orthorhombic Zn₂TlLiO₄ (Pmn2₁, #31) | r2SCAN+rVV10 | net moment 0.00 μB per atom